rhombohedral CdGa4Sb4Se (R3m, no. 160) by r2SCAN+rVV10 => bulk modulus divided by modulus of rigidity 1.83, compressional wave velocity 4.13 km/s, transverse acoustic velocity 2.32 km/s, average acoustic velocity 2.58 km/s, ΘD 252 K, glass limit of κ_lat 0.52 W m⁻¹ K⁻¹
cubic Ru2Sb2O7 (Fd-3m, no. 227) by r2SCAN shifted to the HSE06 gap => long-wavelength limit of the optical refractive index n∞ 6.48, electronic dielectric constant 42.0, real part of the complex refractive index at 589 nm 0.45, energy at which direct absorption first reaches 1 per micrometre 0.77 eV, calculated absorption onset relative to the band gap 0.15 eV, energy at which direct absorption first reaches 10 per micrometre 0.81 eV